TaC (No. 225), O interstitial migration, in 1 bar H2O + 1 bar H2, dilute limit assumed, compound phases excluded | RPBE + harmonic transition-state theory on rescaled r²SCAN geometries and vibrations (remark: not checked against measurements) | log₁₀ of the permeability Φ (atoms m⁻¹ s⁻¹) at 100 °C: -55.0 | log₁₀ of the permeability Φ (atoms m⁻¹ s⁻¹) at 400 °C: -21.4 | log₁₀ of the permeability Φ (atoms m⁻¹ s⁻¹) at 800 °C: -5.7
Al3Sc (No. 221), F interstitial migration, p(F2) = 1 bar, dilute-solution approximation, compound formation neglected | PBEsol + harmonic transition-state theory on rescaled r²SCAN geometries and vibrations (remark: not checked against measurements; beyond the dilute limit, so only a formal value) | log₁₀ of the permeability Φ (atoms m⁻¹ s⁻¹) at 100 °C: 37.1 | log₁₀ of the permeability Φ (atoms m⁻¹ s⁻¹) at 400 °C: 28.9 | log₁₀ of the permeability Φ (atoms m⁻¹ s⁻¹) at 800 °C: 25.1